In2Mg2S5 (space group P-3m1) / r2SCAN+rVV10 / net magnetic moment μ: 0.0 Bohr magnetons per atom
paramelaconite (Cu4O3) / Boltzmann equation in r2SCAN+U (remark: without scattering by spins) / κ_lat anisotropy (most conductive over least conductive direction) at T = 300 K calculated with r2SCAN+U: 1.36 / smallest principal value of the r2SCAN+U lattice thermal conductivity tensor at 300 K: 12.51 W m⁻¹ K⁻¹ / κl,avg (300 K, phonon BTE, r2SCAN+U): 15.49 W m⁻¹ K⁻¹